DFT results

crystal, system, functional, remark, result
Ga2O3 with an amorphous structure, "O atom (bonded to 3 Ga; 3.29 Å from the defect) at interstitial H (charge -1; as H on metal; nearest metals Ga at 1.6 Å, Ga at 1.9 Å, Ga at 2.9 Å, Ga at 3.0 Å and Ga at 3.4 Å)", r²SCAN, "not checked against measurements; a learned potential made the glass; usually not the lowest form at this charge; includes a lasting rearrangement of the glass; without the cell's charged background, about 0.2 eV higher per unit of positive charge; with the core hole its sign may differ", O 1s XPS binding energy shift (initial-state approximation) referenced to the mean of all O sites in the defect-free film -0.80 eV; initial-state O 1s core-level shift (CLS) from the same atom's binding energy in the pristine structure -0.07 eV
short-circuited Ir(111)/Hf0.5Zr0.5O2(111)/Ir(111) capacitor with the film in the ferroelectric Pca2_1 phase, "6 cation planes thick, ordered alloy, fcc Ir strained to fit the film, abrupt single-domain model, polarization counted from cubic fluorite, with 1/2 N added for each outermost cation at its top interface, polarized toward the top interface", r²SCAN+rVV10, the same calculation in HSE06 missed its lab check, n-type Schottky barrier with polarisation pointing away from the interface 2.15 eV; electron Schottky barrier height with polarization pointing toward the interface 2.30 eV; hole injection barrier at the electrode from which the polarization points away 2.44 eV; E_F − E_V at the interface that the polarisation points towards 2.30 eV
α-quartz SiO2(10-10) with 7.6 vicinal silanols per nm², "etch step (*O)3Si(OH) + HF(g) + H2O(g) → (*O)2SiF(OH) + *OH + H2O(g) (HF breaking the Si-O back bond, with H2O as the proton's relay), simulation box with 1.31 nm² in-plane area", r²SCAN+rVV10, this method missed its lab check on barriers; a higher saddle may lie on the way, energy barrier from the adsorbed reactants to the transition state 1.90 eV; transition-state energy relative to the separated reactants 0.42 eV; transition-state energy relative to the adsorbed products 0.79 eV
extra Rh atom in borophosphosilicate glass with 3 B and 2 P per 14 Si, "defect charge +3, E_F at mid-gap, mean over cells (lowest-energy site in each)", DD-PBE0 on r²SCAN geometries, not checked against measurements; the glass is a bond-switching model, E_sol (ref. free Rh atom) 3.35 eV